r2SCAN meta-GGA run on tetragonal ZnK2RbH5 (I4/mcm) finished: mean Bader charge (Rb) = 0.80 e, mean Bader charge (K) = 0.80 e, mean Bader charge (Zn) = 0.59 e, mean Bader charge (H) = -0.60 e
r2SCAN meta-GGA run on BaFe3As3 (P21/m) finished: mean Bader charge (Ba) = 1.36 e, mean Bader charge (Fe) = 0.39 e, mean Bader charge (As) = -0.85 e
r2SCAN meta-GGA run on TiTaW14 (Cmmm) finished: mean Bader charge (Ti) = 1.29 e, mean Bader charge (Ta) = 0.73 e, mean Bader charge (W) = -0.14 e
r2SCAN meta-GGA run on cubic Co4MnMo (F-43m) finished: mean Bader charge (Mo) = 0.53 e, mean Bader charge (Mn) = 0.57 e, mean Bader charge (Co) = -0.27 e